Computed values

Calculations on GeSb2S4 (R-3m) (+0.5% biaxial strain in the (0001) plane) with DFT-LDA (remark: doubtful: it relaxed to a cell whose proportions differ from the given one's by over 8%) yield a calculated Eg of 0.00 eV.
Calculations on TiF₂Cl₂ (Cmmm) ((010)-plane biaxial strain: -1%) with PBE0 yield a calculated Eg of 3.25 eV.
As measured, unstrained InP (F-43m) has a band gap of 1.34 eV (298 K). Calculations on zinc-blende InP (F-43m) (+2.4% uniaxial strain along [001], other dimensions held) with DFT (PBE) yield a calculated Eg of 0.48 eV.
Calculations on KLiBi2O6 (R32) (at 6 GPa) with PBE0@PBE yield a calculated Eg of 1.73 eV.
With GLLB-SC, we obtain for LiBiHfTiO₆ (F4̄3m) (at 9 gigapascals) a calculated Eg of 3.86 eV.
As measured, WSe2 (P63/mmc) has a band gap of 1.2 eV (indirect). With PBE0@PBE, we obtain for 2H-WSe₂ a calculated Eg of 1.92 eV.
With HSE06 hybrid DFT, we obtain for SnGe₂O₆ (C222) (at 4 gigapascals) a calculated Eg of 4.66 eV.
Calculations on Sn₂Si₄C₃Ge₃ (P3m1) ((0001) biaxial strain, ε∥ = +3.6%, ε⊥ = 0) with rev-vdW-DF2 yield a calculated Eg of 0.00 eV.